DFT results

Q: What does DFT-PBEsol give for monoclinic GeSi$_{3}$C$_{3}$Sn in C2 ((001) plane strained biaxially by +4.5%, remaining dimensions unchanged) (remark: doubtful: the gap is so narrow that the bands may be inverted)?
A: The m$_{h}$* (harmonic average over directions) is 0.506 mₑ.

Task: estimate the DFT (LDA) result for trigonal zinc silicon nitride (ZnSiN$_{2}$) in P3m1 ([0001] axis strained uniaxially by +1%).
Answer: m$_{h}$* (harmonic average over directions) 0.731 mₑ, strain energy E$_{s}$ 1.240 meV per atom and uniaxial stress (+ tensile, − compressive) 3.900 GPa

Task: estimate the WC result for tetragonal ordered Al$_{0.5}$Ga$_{0.5}$P in P$\bar{4}$m2 (-3% biaxial strain parallel to (001)).
Answer: m$_{h}$* (harmonic average over directions) 0.282 mₑ, strain energy E$_{s}$ 16.39 meV per atom and mean in-plane stress σ$_{∥}$ (positive = tensile) -4.364 GPa

Q: What does DFT-PBE give for Hf2ZrTiO8 in Cm (-3% biaxial strain in the (010) plane, other dimensions held)?
A: The m$_{h}$* (harmonic average over directions) is 2.525 mₑ.

Q: What does MS2 give for Al4PAs3 in Amm2 (on the lattice of Ga4PAs3)?
A: The m$_{h}$* (harmonic average over directions) is 0.296 mₑ.

Q: What does DFT (LDA) give for ordered WS<sub>0.5</sub>Se<sub>0.5</sub>Te in No. 156?
A: The m$_{h}$* (harmonic average over directions) is 0.967 mₑ.

Q: What does DFT-PBE give for tetragonal ordered Hf$_{0.5}$Ti$_{0.5}$O$_{2}$ in P$\bar{4}$m2 (P = 6 GPa) (remark: doubtful)?
A: The m$_{h}$* (harmonic average over directions) is 1.173 mₑ.

Q: What does DFT-PBEsol give for rhombohedral ScInGa$_{2}$O$_{6}$ in R3 (remark: doubtful)?
A: The m$_{h}$* (harmonic average over directions) is 1.849 mₑ.

Q: What does DFT (LDA) give for tetragonal gallium(III) phosphate (GaPO$_{4}$) in I$\bar{4}$ (remark: doubtful)?
A: The m$_{h}$* (harmonic average over directions) is 3.562 mₑ.

Q: What does DFT-PBEsol give for hexagonal tungstia in P6/mmm ([1$\bar{1}$00] axis strained uniaxially by +1%) (remark: doubtful)?
A: The m$_{h}$* (harmonic average over directions) is 1.840 mₑ.

Q: What does DFT (LDA) give for cubic copper tantalum selenide (Cu$_{3}$TaSe$_{4}$) in P$\bar{4}$3m (in the unit cell of Cu$_{3}$TaS$_{4}$)?
A: The m$_{h}$* (harmonic average over directions) is 0.492 mₑ.

Q: What does DFT-PBE give for orthorhombic GeSc$_{2}$Se$_{2}$Te$_{2}$ in Imm2 (remark: doubtful: the gap is so narrow that the bands may be inverted)?
A: The m$_{h}$* (harmonic average over directions) is 0.207 mₑ.